Relaxed structures from a DFT study of these cases:
- a C dangling bond (backed by three Si, a C adatom over a second-layer C) with B in place of the C near the interface of SiO2 on the polar faces of 4H-SiC
- a C dangling bond (backed by three Si, a C adatom over a second-layer C) near the interface of SiO2 on the polar faces of 4H-SiC

They can include metastable forms and reference structures, such as a clean host or a free molecule. Learned potentials proposed many of the starting structures, and made any amorphous part.

A periodic cell (BC90H7O63Si120, charge +3, net moment 1 μB), relaxed in r2SCAN:
281
Lattice="11.0972 0 0 -0.4268 11.089 0 -0.8096 0.6209 25.9901" pbc="T T T"
C 4.053 4.635 0.5
C 4.927 1.634 0.641
C 3.171 7.626 0.618
C 7.959 1.04 0.721
C 0.955 5.285 0.7
C 6.165 6.858 0.694
C 8.28 9.027 0.694
C 2.317 10.563 0.747
C 10.85 0.11 0.753
C 1.882 2.384 0.751
C 10.005 3.043 0.772
C 7.023 3.884 0.77
C 9.194 6.047 0.78
C 0.187 8.29 0.792
C 5.302 9.815 0.774
Si 3.62 2.9 1.229
Si 2.756 5.868 1.17
Si 6.583 2.172 1.344
Si 5.731 5.131 1.292
Si 4.876 8.089 1.328
Si 1.9 8.828 1.336
Si 7.025 10.324 1.264
Si 1.455 0.661 1.37
Si 0.589 3.567 1.382
Si 8.728 4.303 1.385
Si -0.225 6.611 1.444
Si 7.846 7.34 1.354
Si 9.979 9.507 1.373
Si 4.029 11.045 1.354
Si 9.627 1.36 1.49
C 2.743 5.843 3.122
C 6.592 2.148 3.232
C 3.615 2.898 3.16
C 5.725 5.109 3.193
C 7.878 7.314 3.23
C 4.877 8.069 3.213
C 1.903 8.806 3.226
C 7.033 10.309 3.188
C 4.033 11.034 3.236
C 1.464 0.669 3.253
C 9.598 1.388 3.326
C 0.611 3.609 3.258
C 8.731 4.355 3.258
C -0.227 6.57 3.284
C 9.998 9.521 3.255
Si 3.18 1.178 3.848
Si 5.305 3.385 3.839
Si 2.334 4.124 3.817
Si 4.447 6.339 3.822
Si 6.587 8.572 3.835
Si 6.166 0.429 3.859
Si 0.205 1.894 3.917
Si 8.293 2.631 3.89
Si 10.438 4.841 3.891
Si 7.433 5.591 3.855
Si 1.496 7.078 3.851
Si 9.577 7.811 3.892
Si 3.604 9.308 3.859
Si 0.617 10.03 3.875
Si 8.722 10.754 3.897
C 5.309 3.38 5.744
C 2.332 4.124 5.733
C 4.452 6.339 5.73
C 1.484 7.073 5.748
C 6.59 8.562 5.738
C 6.168 0.42 5.757
C 3.179 1.171 5.753
C 0.195 1.898 5.795
C 8.293 2.635 5.776
C 10.436 4.85 5.774
C 7.439 5.595 5.752
C 9.58 7.809 5.774
C 3.604 9.302 5.754
C 0.617 10.03 5.771
C 8.721 10.76 5.782
Si 1.477 0.668 6.395
Si 9.576 1.401 6.392
Si 6.583 2.143 6.383
Si 3.606 2.891 6.372
Si 0.629 3.626 6.384
Si 8.723 4.361 6.379
Si 5.729 5.105 6.366
Si 2.757 5.843 6.372
Si -0.226 6.578 6.377
Si 7.864 7.324 6.37
Si 4.881 8.065 6.365
Si 1.904 8.799 6.381
Si 10.007 9.536 6.396
Si 7.012 10.278 6.392
Si 4.032 11.025 6.38
C 1.471 0.67 8.291
C 9.573 1.404 8.277
C 6.58 2.139 8.283
C 3.605 2.886 8.273
C 0.627 3.626 8.28
C 8.727 4.361 8.268
C 5.73 5.106 8.265
C 2.754 5.845 8.273
C -0.228 6.583 8.267
C 7.864 7.327 8.257
C 4.882 8.066 8.263
C 1.902 8.799 8.275
C 10.004 9.542 8.285
C 7.011 10.279 8.287
C 4.028 11.021 8.28
Si 7.871 0.914 8.913
Si 4.871 1.651 8.919
Si 1.907 2.396 8.904
Si 10.014 3.121 8.885
Si 7.013 3.867 8.873
Si 4.024 4.607 8.898
Si 1.051 5.351 8.896
Si 9.149 6.099 8.862
Si 6.157 6.837 8.886
Si 3.184 7.57 8.905
Si 0.194 8.312 8.888
Si 8.291 9.047 8.903
Si 5.303 9.787 8.913
Si 2.326 10.525 8.906
Si -0.671 11.271 8.909
C 9.149 6.099 10.749
C 7.873 0.915 10.826
C 4.862 1.65 10.848
C 1.911 2.397 10.824
C 10.019 3.117 10.79
C 7.014 3.86 10.767
C 4.022 4.607 10.809
C 1.05 5.348 10.814
C 6.155 6.839 10.786
C 3.185 7.573 10.819
C 0.191 8.317 10.784
C 8.289 9.045 10.805
C 5.301 9.79 10.823
C 2.318 10.527 10.801
C -0.678 11.281 10.812
Si 8.731 4.365 11.304
Si -0.244 6.596 11.345
Si 1.464 0.666 11.413
Si 6.585 2.139 11.412
Si 0.626 3.61 11.397
Si 5.744 5.107 11.359
Si 2.763 5.853 11.442
Si 7.861 7.311 11.401
Si 1.897 8.809 11.417
Si 10.001 9.548 11.402
Si 7.009 10.275 11.442
Si 9.57 1.414 11.472
Si 3.6 2.9 11.471
Si 4.891 8.073 11.457
Si 4.009 10.997 11.472
C 8.76 4.364 13.181
C 5.755 5.087 13.221
C 1.461 0.679 13.273
C 6.564 2.133 13.309
C -0.247 6.588 13.279
C 7.869 7.297 13.302
C 1.876 8.814 13.295
C 10.007 9.548 13.275
C 7.006 10.283 13.335
C 0.62 3.602 13.378
C 2.775 5.869 13.361
C 4.906 8.067 13.402
C 3.999 10.976 13.401
C 9.562 1.429 13.47
C 3.574 2.918 13.508
Si 10.437 4.859 13.553
Si 5.328 3.395 13.829
Si 7.485 5.548 13.898
Si 4.528 6.322 13.899
Si 1.454 7.111 13.911
Si 9.572 7.824 13.866
Si 0.606 10.046 13.903
Si 6.136 0.403 13.96
Si 3.148 1.126 13.986
Si 0.213 1.854 14.017
Si 8.246 2.723 13.97
Si 6.635 8.553 13.987
Si 3.546 9.222 14.046
Si 8.716 10.748 13.956
Si 2.265 4.211 14.054
B 7.294 4.011 15.323
H 1.246 7.162 15.353
O 4.833 6.179 15.521
O 9.517 7.916 15.493
O 0.653 10.218 15.544
O 6.066 0.474 15.57
O 2.953 1.015 15.611
O 5.918 3.74 15.637
O 1.902 4.493 15.641
O 6.972 8.562 15.614
O 8.729 10.497 15.581
O 0.44 1.677 15.666
O 3.322 8.927 15.656
Si 8.474 8.992 16.165
Si 1.526 0.54 16.252
Si 5.22 5.039 16.579
Si 2.403 5.094 17.077
O 2.515 6.704 17.076
Si 3.09 8.233 17.129
Si 6.232 0.728 17.152
H 10.435 1.804 17.162
O 3.892 4.431 17.213
O 7.462 1.764 17.311
O 4.899 1.463 17.721
O 6.233 5.408 17.742
O 8.756 8.952 17.722
O 4.558 8.159 17.782
O 6.081 10.381 17.848
O 1.227 11.491 17.841
O 10.023 1.542 17.995
O 2.086 9.079 18.068
O 1.559 4.557 18.332
Si 8.602 2.163 18.395
O 8.681 3.799 18.436
Si 5.586 9.051 18.647
O 8.947 6.476 18.685
Si 8.396 7.978 18.963
Si 1.48 10.306 18.956
Si 4.583 2.203 19.138
O 6.783 8.052 19.061
O 3.029 2.598 19.28
O 5.514 3.487 19.361
Si 5.896 5.048 19.351
Si 8.722 5.066 19.46
O 0.064 9.999 19.648
Si 1.914 3.684 19.676
O 8.137 1.496 19.789
H 4.823 5.903 19.851
O 4.85 9.541 19.979
O 0.565 2.966 20.204
O 7.268 5.212 20.174
O 2.515 10.668 20.164
O 5.007 1.145 20.268
O 9.057 8.567 20.294
O 9.843 4.83 20.583
Si 4.066 10.759 20.67
Si 10.089 9.693 20.821
O 2.451 4.653 20.885
Si 8.665 1.174 21.282
Si -0.492 3.581 21.286
O 9.237 10.986 21.286
O 9.539 2.47 21.733
O 1.057 6.709 21.744
O -0.228 9.045 22.086
O 7.353 0.939 22.222
Si 1.654 5.259 22.171
O 4.52 10.672 22.221
O 0.411 4.229 22.49
Si 0.201 7.65 22.746
Si 5.623 11.523 23.066
O 9.966 6.799 23.183
O 2.523 5.522 23.514
O 5.222 1.565 23.841
O 1.141 7.917 24.047
O 8.821 4.461 24.094
O 4.11 3.703 24.22
O 9.757 2.029 24.311
O 5.085 5.987 24.312
O 3.945 8.186 24.266
O 6.699 8.228 24.285
O 2.395 10.12 24.328
O 8.712 10.369 24.327
O 6.155 10.638 24.302
O -0.001 11.235 24.324
O 2.614 1.592 24.361
Si 9.582 5.873 24.433
Si 3.678 5.179 24.595
Si 4.07 2.206 24.739
Si 2.446 8.563 24.748
Si 5.326 7.511 24.807
Si 7.318 9.668 24.822
Si 1.5 11.322 24.887
Si 9.633 11.621 24.872
Si 8.789 3.115 25.032
O 7.436 2.134 25.324
O -0.113 5.712 25.291
O 8.568 6.767 25.361
H 0.989 3.018 25.645
H 6.246 4.49 25.665
H -0.644 8.86 25.687
H 4.461 10.445 25.671

A periodic cell (BC90H7O63Si120, charge +1, net moment 1 μB), relaxed in r2SCAN:
281
Lattice="11.0972 0 0 -0.4268 11.089 0 -0.8096 0.6209 25.9901" pbc="T T T"
C 4.058 4.634 0.505
C 4.929 1.633 0.644
C 3.167 7.623 0.626
C 7.956 1.039 0.735
C 0.968 5.3 0.725
C 6.155 6.862 0.699
C 8.272 9.026 0.7
C 10.846 0.111 0.76
C 1.882 2.381 0.756
C 10.008 3.05 0.782
C 7.029 3.889 0.777
C 9.18 6.065 0.811
C 0.178 8.288 0.8
C 5.3 9.814 0.78
C 2.314 10.559 0.753
Si 3.622 2.897 1.229
Si 2.75 5.852 1.166
Si 6.592 2.174 1.345
Si 5.735 5.129 1.292
Si 7.85 7.32 1.348
Si 4.874 8.083 1.329
Si 1.891 8.817 1.337
Si 7.029 10.32 1.267
Si 1.454 0.66 1.372
Si 0.6 3.578 1.378
Si 8.733 4.316 1.387
Si -0.23 6.584 1.431
Si 9.978 9.498 1.373
Si 4.03 11.041 1.355
Si 9.628 1.364 1.491
C 2.745 5.842 3.126
C 6.59 2.15 3.235
C 3.614 2.898 3.161
C 5.724 5.11 3.195
C 7.871 7.317 3.234
C 4.874 8.07 3.216
C 1.899 8.803 3.229
C 7.029 10.31 3.192
C 4.03 11.035 3.238
C 1.462 0.668 3.256
C 9.596 1.388 3.329
C 0.612 3.608 3.261
C 8.73 4.355 3.264
C -0.228 6.57 3.288
C 9.993 9.52 3.258
Si 3.178 1.177 3.847
Si 5.305 3.386 3.838
Si 2.332 4.124 3.816
Si 4.444 6.338 3.82
Si 1.489 7.071 3.847
Si 6.588 8.569 3.834
Si 6.166 0.429 3.857
Si 0.204 1.895 3.916
Si 8.293 2.632 3.889
Si 10.439 4.843 3.89
Si 7.433 5.593 3.853
Si 9.576 7.803 3.885
Si 3.601 9.305 3.856
Si 0.613 10.025 3.872
Si 8.721 10.752 3.895
C 5.306 3.38 5.745
C 2.331 4.124 5.735
C 4.449 6.339 5.731
C 1.482 7.072 5.749
C 6.587 8.562 5.74
C 6.164 0.419 5.757
C 3.176 1.171 5.754
C 0.193 1.897 5.796
C 8.291 2.634 5.777
C 10.434 4.849 5.776
C 7.437 5.594 5.752
C 9.578 7.808 5.774
C 3.601 9.302 5.754
C 0.614 10.029 5.771
C 8.718 10.759 5.783
Si 1.473 0.667 6.395
Si 9.573 1.401 6.391
Si 6.58 2.142 6.381
Si 3.603 2.891 6.373
Si 0.627 3.627 6.386
Si 8.721 4.362 6.379
Si 5.726 5.107 6.364
Si 2.754 5.844 6.373
Si -0.229 6.578 6.376
Si 7.862 7.324 6.368
Si 4.878 8.066 6.363
Si 1.9 8.798 6.38
Si 10.003 9.534 6.394
Si 7.009 10.277 6.39
Si 4.029 11.024 6.378
C 1.469 0.67 8.291
C 9.571 1.404 8.277
C 6.577 2.136 8.277
C 3.602 2.886 8.273
C 0.625 3.626 8.28
C 8.725 4.36 8.266
C 5.726 5.107 8.261
C 2.749 5.844 8.274
C -0.23 6.582 8.266
C 7.861 7.327 8.256
C 4.878 8.066 8.263
C 1.899 8.799 8.274
C 10.002 9.541 8.284
C 7.008 10.279 8.287
C 4.025 11.02 8.279
Si 7.869 0.915 8.912
Si 4.868 1.652 8.918
Si 1.903 2.398 8.912
Si 10.013 3.122 8.89
Si 7.007 3.866 8.869
Si 4.02 4.607 8.898
Si 1.045 5.349 8.906
Si 9.148 6.099 8.865
Si 6.156 6.837 8.884
Si 3.18 7.568 8.906
Si 0.189 8.309 8.893
Si 8.29 9.046 8.903
Si 5.3 9.787 8.912
Si 2.322 10.524 8.907
Si -0.674 11.271 8.91
C 9.146 6.1 10.744
C 7.871 0.916 10.824
C 4.86 1.648 10.845
C 1.904 2.402 10.825
C 10.019 3.117 10.786
C 7.007 3.859 10.75
C 4.018 4.607 10.805
C 1.044 5.347 10.818
C 6.153 6.839 10.783
C 3.182 7.572 10.819
C 0.186 8.31 10.784
C 8.287 9.045 10.804
C 5.299 9.789 10.822
C 2.315 10.526 10.801
C -0.68 11.281 10.811
Si 8.729 4.365 11.306
Si 1.462 0.672 11.412
Si 6.584 2.144 11.411
Si 0.613 3.618 11.438
Si 5.742 5.103 11.353
Si 2.753 5.849 11.442
Si -0.253 6.583 11.38
Si 7.863 7.308 11.4
Si 1.888 8.805 11.416
Si 10.003 9.546 11.4
Si 7.009 10.277 11.439
Si 9.571 1.42 11.471
Si 3.595 2.9 11.471
Si 4.888 8.069 11.454
Si 4.007 10.997 11.469
C 8.752 4.363 13.13
C 5.749 5.092 13.21
C 1.463 0.679 13.273
C 6.567 2.132 13.306
C -0.257 6.581 13.274
C 7.87 7.295 13.3
C 1.873 8.809 13.296
C 10.005 9.552 13.274
C 7.006 10.283 13.333
C 0.614 3.604 13.371
C 2.769 5.867 13.359
C 4.904 8.065 13.4
C 3.999 10.975 13.399
C 9.564 1.434 13.464
C 3.583 2.918 13.504
Si 5.345 3.403 13.841
Si 10.386 4.849 13.792
Si 6.139 0.409 13.949
Si 7.493 5.527 13.873
Si 4.523 6.316 13.89
Si 1.43 7.101 13.904
Si 9.582 7.816 13.861
Si 0.605 10.046 13.896
Si 8.718 10.758 13.948
Si 3.15 1.131 13.978
Si 0.217 1.87 14.009
Si 8.253 2.752 13.957
Si 2.255 4.2 14.04
Si 6.638 8.547 13.979
Si 3.543 9.219 14.037
B 7.369 4.04 15.307
H 1.255 7.154 15.353
O 4.832 6.175 15.517
O 9.519 7.93 15.491
O 0.657 10.212 15.542
O 6.067 0.475 15.566
O 2.955 1.014 15.607
O 5.943 3.748 15.616
O 1.94 4.476 15.641
O 6.968 8.568 15.612
O 8.724 10.506 15.578
O 0.437 1.67 15.666
O 3.328 8.933 15.655
Si 1.526 0.539 16.24
Si 8.473 8.997 16.151
Si 5.249 5.025 16.555
Si 6.229 0.734 17.143
H 10.42 1.804 17.123
Si 2.431 5.087 17.065
O 2.529 6.7 17.079
Si 3.095 8.229 17.119
O 3.922 4.433 17.221
O 7.458 1.763 17.323
O 4.896 1.47 17.715
O 6.245 5.409 17.735
O 8.752 8.957 17.714
O 4.56 8.163 17.783
O 6.072 10.389 17.85
O 1.233 11.486 17.834
O 10.029 1.557 17.972
O 2.092 9.072 18.069
O 1.584 4.561 18.327
Si 8.608 2.162 18.393
O 8.678 3.793 18.473
Si 5.586 9.055 18.644
O 8.95 6.48 18.696
Si 1.489 10.304 18.948
Si 8.399 7.985 18.955
Si 4.588 2.208 19.132
O 6.786 8.06 19.06
O 3.034 2.597 19.294
Si 5.895 5.054 19.334
O 5.519 3.49 19.366
Si 8.717 5.073 19.474
Si 1.921 3.694 19.674
O 0.076 9.999 19.654
O 8.16 1.473 19.785
H 4.816 5.903 19.831
O 4.857 9.539 19.983
O 0.563 2.986 20.193
O 7.257 5.229 20.176
O 2.526 10.671 20.156
O 5.019 1.145 20.257
O 9.059 8.579 20.285
O 9.836 4.843 20.603
Si 4.077 10.763 20.669
Si -0.997 9.689 20.826
O 2.457 4.658 20.887
Si 8.676 1.17 21.285
Si -0.489 3.59 21.289
O 9.254 10.985 21.297
O 9.547 2.47 21.725
O 1.055 6.703 21.75
O -0.225 9.031 22.086
O 7.358 0.94 22.216
Si 1.662 5.258 22.18
O 4.529 10.681 22.219
O 0.425 4.219 22.489
Si 0.197 7.636 22.762
Si 5.629 11.532 23.074
O 9.967 6.791 23.198
O 2.536 5.526 23.512
O 5.222 1.579 23.829
O 8.83 4.46 24.097
O 1.142 7.911 24.053
O 4.099 3.702 24.22
O 9.76 2.033 24.315
O 5.084 5.988 24.313
O 3.936 8.18 24.268
O 6.677 8.247 24.278
O 2.384 10.113 24.33
O 8.707 10.375 24.33
O 6.16 10.655 24.308
O -0.003 11.24 24.329
O 2.621 1.581 24.362
Si 9.587 5.877 24.471
Si 3.68 5.179 24.611
Si 4.072 2.206 24.749
Si 5.321 7.513 24.82
Si 2.441 8.559 24.766
Si 7.315 9.67 24.836
Si 1.497 11.318 24.9
Si 9.63 11.627 24.885
Si 8.794 3.123 25.044
O 7.441 2.14 25.326
O -0.096 5.663 25.285
O 8.547 6.765 25.353
H 0.99 3.014 25.65
H 6.252 4.498 25.672
H -0.653 8.861 25.695
H 4.459 10.444 25.677

A periodic cell (BC90H7O63Si120), relaxed in r2SCAN:
281
Lattice="11.0972 0 0 -0.4268 11.089 0 -0.8096 0.6209 25.9901" pbc="T T T"
C 4.059 4.634 0.5
C 4.932 1.633 0.642
C 3.169 7.624 0.623
C 7.96 1.04 0.733
C 0.971 5.3 0.724
C 6.156 6.861 0.696
C 8.274 9.027 0.696
C 10.849 0.111 0.758
C 1.884 2.381 0.755
C 10.012 3.051 0.781
C 7.032 3.889 0.774
C 9.182 6.066 0.81
C 0.181 8.288 0.798
C 5.303 9.814 0.778
C 2.316 10.559 0.753
Si 3.625 2.897 1.229
Si 2.753 5.852 1.167
Si 6.595 2.174 1.344
Si 5.737 5.129 1.289
Si 7.852 7.32 1.347
Si 4.876 8.083 1.328
Si 1.894 8.817 1.337
Si 7.032 10.32 1.267
Si 1.458 0.66 1.373
Si 0.604 3.578 1.379
Si 8.736 4.316 1.386
Si -0.227 6.584 1.431
Si 9.981 9.498 1.371
Si 4.033 11.042 1.356
Si 9.632 1.364 1.49
C 2.75 5.842 3.124
C 6.594 2.151 3.232
C 3.619 2.898 3.159
C 5.728 5.11 3.192
C 7.875 7.317 3.231
C 4.878 8.07 3.213
C 1.904 8.803 3.227
C 7.033 10.31 3.19
C 4.035 11.035 3.236
C 1.467 0.668 3.254
C 9.601 1.388 3.326
C 0.617 3.608 3.259
C 8.735 4.355 3.261
C -0.223 6.57 3.285
C 9.998 9.52 3.255
Si 3.184 1.177 3.85
Si 5.309 3.386 3.84
Si 2.338 4.124 3.819
Si 4.449 6.338 3.822
Si 1.495 7.07 3.848
Si 6.592 8.569 3.834
Si 6.171 0.429 3.858
Si 0.209 1.895 3.917
Si 8.297 2.632 3.889
Si 10.443 4.842 3.891
Si 7.438 5.593 3.854
Si 9.581 7.802 3.885
Si 3.606 9.305 3.859
Si 0.618 10.025 3.873
Si 8.726 10.752 3.896
C 5.313 3.38 5.743
C 2.338 4.123 5.734
C 7.442 5.594 5.749
C 4.455 6.339 5.729
C 1.49 7.071 5.747
C 6.592 8.563 5.737
C 6.17 0.419 5.753
C 3.184 1.171 5.753
C 0.199 1.897 5.793
C 8.297 2.633 5.773
C 10.44 4.848 5.773
C 9.584 7.806 5.769
C 3.608 9.302 5.754
C 0.622 10.028 5.767
C 8.725 10.758 5.779
Si 1.482 0.667 6.397
Si 9.579 1.4 6.393
Si 6.586 2.142 6.384
Si 3.611 2.891 6.381
Si 0.634 3.626 6.388
Si 8.727 4.36 6.382
Si 5.732 5.107 6.368
Si 2.761 5.842 6.379
Si -0.221 6.576 6.378
Si 7.867 7.324 6.37
Si 4.885 8.065 6.368
Si 1.907 8.797 6.383
Si 10.011 9.532 6.394
Si 7.015 10.278 6.393
Si 4.037 11.025 6.384
C 1.48 0.67 8.284
C 9.579 1.401 8.271
C 6.584 2.136 8.273
C 3.612 2.885 8.278
C 0.635 3.627 8.272
C 8.73 4.359 8.263
C 5.733 5.106 8.258
C 2.758 5.842 8.276
C -0.221 6.579 8.259
C 7.867 7.327 8.251
C 4.887 8.064 8.262
C 1.907 8.797 8.273
C 10.012 9.538 8.275
C 7.015 10.281 8.283
C 4.035 11.021 8.28
Si 7.874 0.918 8.918
Si 4.881 1.653 8.934
Si 1.909 2.399 8.919
Si 10.025 3.12 8.888
Si 7.009 3.864 8.875
Si 4.032 4.607 8.914
Si 1.053 5.347 8.913
Si 9.158 6.099 8.863
Si 6.163 6.833 8.892
Si 3.188 7.566 8.912
Si 0.198 8.303 8.897
Si 8.298 9.049 8.899
Si 5.309 9.785 8.917
Si 2.332 10.523 8.909
Si -0.662 11.267 8.904
C 7.008 3.856 10.745
C 9.155 6.099 10.73
C 7.878 0.922 10.825
C 1.909 2.405 10.82
C 10.032 3.115 10.772
C 4.033 4.607 10.816
C 1.053 5.344 10.82
C 6.162 6.833 10.787
C 3.192 7.569 10.819
C 0.195 8.3 10.783
C 8.298 9.052 10.79
C 5.308 9.785 10.822
C 2.327 10.524 10.797
C -0.664 11.273 10.791
C 4.876 1.649 10.858
Si 8.731 4.359 11.285
Si 1.473 0.674 11.406
Si 5.758 5.097 11.39
Si -0.248 6.57 11.397
Si 7.876 7.314 11.389
Si 1.897 8.802 11.416
Si 10.016 9.543 11.393
Si 7.019 10.28 11.438
Si 9.59 1.414 11.454
Si 6.598 2.154 11.452
Si 3.601 2.898 11.493
Si 0.618 3.62 11.458
Si 2.764 5.845 11.452
Si 4.898 8.063 11.464
Si 4.019 10.998 11.475
C 8.738 4.343 13.062
C 1.477 0.677 13.263
C 5.774 5.088 13.255
C -0.261 6.562 13.282
C 7.889 7.314 13.268
C 1.882 8.805 13.292
C 10.021 9.547 13.263
C 7.016 10.286 13.326
C 9.6 1.411 13.406
C 6.591 2.149 13.367
C 0.61 3.613 13.389
C 2.778 5.863 13.359
C 4.913 8.06 13.409
C 4.011 10.975 13.397
C 3.593 2.915 13.454
Si 7.51 5.559 13.842
Si 8.316 2.706 13.929
Si 10.364 4.84 13.9
Si 4.532 6.307 13.928
Si 1.431 7.09 13.898
Si 9.595 7.813 13.856
Si 0.618 10.046 13.888
Si 8.736 10.755 13.925
Si 6.15 0.414 13.964
Si 3.162 1.146 13.962
Si 0.229 1.872 13.995
Si 5.347 3.411 13.965
Si 2.275 4.187 14.041
Si 6.652 8.549 13.967
Si 3.552 9.219 14.037
B 8.717 4.391 14.893
H 1.26 7.15 15.344
O 9.534 7.951 15.484
O 0.669 10.215 15.535
O 6.047 0.424 15.58
O 2.957 1.028 15.593
O 5.484 3.617 15.595
O 4.785 6.165 15.554
O 6.981 8.573 15.599
O 8.734 10.519 15.559
O 0.432 1.663 15.652
O 2.011 4.471 15.656
O 3.322 8.94 15.654
Si 8.482 9.011 16.137
Si 1.531 0.548 16.226
Si 5.189 4.914 16.522
Si 6.206 0.739 17.145
H 10.386 1.768 17.08
Si 2.4 5.126 17.1
O 2.432 6.744 17.093
Si 3.072 8.239 17.115
O 7.426 1.776 17.317
O 3.884 4.574 17.417
O 4.865 1.443 17.741
O 6.276 5.284 17.651
O 8.747 8.971 17.704
O 4.535 8.166 17.788
O 1.225 11.507 17.826
O 10 1.519 17.932
O 6.064 10.396 17.864
O 2.086 9.104 18.066
O 1.5 4.569 18.324
Si 8.597 2.162 18.363
O 8.726 3.783 18.473
Si 5.571 9.056 18.637
O 8.957 6.493 18.687
Si 8.389 7.991 18.937
Si 1.476 10.327 18.94
O 6.776 8.06 19.044
Si 4.558 2.209 19.141
Si 5.891 5.032 19.246
O 2.997 2.599 19.287
O 5.499 3.473 19.399
Si 8.711 5.076 19.448
O 0.061 10.021 19.646
Si 1.882 3.698 19.653
H 4.841 5.921 19.732
O 8.159 1.475 19.767
O 4.844 9.541 19.983
O 7.242 5.223 20.118
O 0.532 2.985 20.198
O 2.504 10.67 20.167
O 4.977 1.155 20.285
O 9.041 8.595 20.273
O 9.812 4.864 20.609
Si 4.058 10.76 20.669
Si 10.085 9.701 20.812
O 2.429 4.658 20.873
Si 8.663 1.179 21.267
Si -0.518 3.605 21.282
O 9.247 10.997 21.3
O 9.518 2.484 21.729
O 1.052 6.711 21.749
O -0.237 9.036 22.073
O 7.346 0.938 22.202
Si 1.646 5.257 22.169
O 4.518 10.668 22.222
O 0.401 4.231 22.487
Si 0.191 7.647 22.753
Si 5.622 11.526 23.061
O 9.965 6.801 23.2
O 2.528 5.515 23.504
O 5.218 1.571 23.829
O 1.138 7.924 24.045
O 8.832 4.464 24.098
O 4.106 3.702 24.221
O 9.766 2.035 24.316
O 5.079 5.99 24.308
O 3.934 8.182 24.266
O 6.676 8.247 24.276
O 2.389 10.118 24.332
O 8.709 10.377 24.33
O 6.162 10.655 24.3
O -0.001 11.238 24.33
O 2.619 1.586 24.364
Si 9.591 5.881 24.468
Si 3.676 5.179 24.602
Si 4.074 2.206 24.747
Si 5.32 7.513 24.817
Si 2.44 8.562 24.763
Si 7.315 9.672 24.832
Si 1.498 11.32 24.9
Si 9.632 11.627 24.883
Si 8.798 3.124 25.042
O 7.445 2.142 25.323
O -0.093 5.667 25.283
O 8.549 6.767 25.352
H 0.993 3.015 25.649
H 6.254 4.497 25.669
H -0.649 8.861 25.693
H 4.463 10.446 25.675
